- monoclinic InMnF3(100) surface (space group C2/m, No. 12), 21.6 Å film: DFT-r2SCAN (remark: not the ground state) largest local spin magnetic moment μ_spin 4.358 μB
- trigonal Cs2NaMnH6(11-20) surface (space group P-3m1, No. 164), 9.3 Å film: MS0 largest local spin magnetic moment μ_spin 1.963 μB
- rutile GeO2 (space group P42/mnm), Nb substituting for Ge, 1 in 16: DFT-r2SCAN (remark: doubtful) largest local spin magnetic moment μ_spin 0.543 μB
- triclinic ZnVO3(001) surface (space group P-1, No. 2), 10.0 Å film: DFT-HSE06 largest local spin magnetic moment μ_spin 0.801 μB
- cubic CaCu3Sn4O12 (space group Im-3, No. 204): DFT-PBEsol largest local spin magnetic moment μ_spin 0.600 μB
- NiSO4 (space group Cmcm): DFT-PBEsol (remark: not the ground state) largest local spin magnetic moment μ_spin 1.626 μB; vs lab value: ordered moment 2.1 μB (CrVO4 type, for Ni, neutron diffraction)
- Li2NiO2 (space group P-3m1), (0001) surface, 9.9 Å film: WC largest local spin magnetic moment μ_spin 1.540 μB
- CrClBr2 (space group C2/m), sheet, 1 layer: DFT (LDA) largest local spin magnetic moment μ_spin 3.017 μB
- monoclinic Ag2FeSnSe2S2 (space group Pc, No. 7): DFT-r2SCAN (remark: not the ground state) largest local spin magnetic moment μ_spin 3.338 μB
- trigonal RbNiInCl6(11-20) surface (space group P312, No. 149), 12.7 Å film: SOGGA largest local spin magnetic moment μ_spin 1.460 μB
- Tl2ReCl2Br4 (space group C2/m), (110) surface, 23.0 Å film: DFT-PBEsol (remark: not the ground state) largest local spin magnetic moment μ_spin 1.858 μB
- monoclinic Cs2HfF4Cl2 (space group C2/m, No. 12), neutral chlorine vacancy, 36-atom cell: DFT-PBEsol (remark: doubtful: differences from other cells or methods may come from unequal k-meshes, smearings or other settings) largest local spin magnetic moment μ_spin 0.117 μB
- tetragonal AmOCl (space group P4/nmm, No. 129): HSEsol largest local spin magnetic moment μ_spin 5.374 μB
- monoclinic Mg5VO6 (space group C2/m, No. 12): DFT-PBEsol largest local spin magnetic moment μ_spin 2.287 μB
- cubic MnTiF6(001) surface (space group Fm-3m, No. 225), 15.8 Å film: DFT-r2SCAN largest local spin magnetic moment μ_spin 4.387 μB
- Ni2P2O7 (space group C2/m), (110) surface, 14.9 Å film: DFT-r2SCAN (remark: not the ground state) largest local spin magnetic moment μ_spin 1.734 μB
- monoclinic Ga4VO8 (space group C2/m, No. 12): r2SCAN-L largest local spin magnetic moment μ_spin 0.985 μB
- rhombohedral NiZrF6 (space group R-3, No. 148): DFT-r2SCAN largest local spin magnetic moment μ_spin 1.782 μB
- monoclinic NbWV2S5Te3 (space group Pm, No. 6): HSE06+D3(BJ) (remark: doubtful: the run may have ended in a false, metastable or unconverged electronic or spin state) largest local spin magnetic moment μ_spin 1.541 μB
- RbRuF6, (11-20) film, about 8 Å thick: DFT-r2SCAN largest local spin magnetic moment μ_spin 1.823 μB
- cubic Mn2CoGa (space group F-43m, No. 216): r2SCAN+rVV10 largest local spin magnetic moment μ_spin 3.665 μB
- trigonal TlCrVI6(11-20) surface (space group P312, No. 149), 3.5 Å film: DFT-HSE06 largest local spin magnetic moment μ_spin 3.735 μB
- monoclinic NaH4AsO5 (space group P21/m, No. 11), substitutional nitrogen on the oxygen site (next to 1 As and 3 H), 5% N: DFT-PBEsol (remark: doubtful: the cells may differ in a second way, such as a distortion that only some of them made, so their differences needn't come from the stated change) largest local spin magnetic moment μ_spin 0.208 μB
- cubic NaReF6(001) surface (space group Fm-3m, No. 225), 12.6 Å film: DFT-HSE06 largest local spin magnetic moment μ_spin 1.139 μB